First-principles data

According to r²SCAN, CuPdPt [I4mm] has a bulk modulus B0 of 205 GPa.
At the r²SCAN level, CsCd4Bi3 [P4/mmm] shows a bulk modulus B0 of 22 GPa.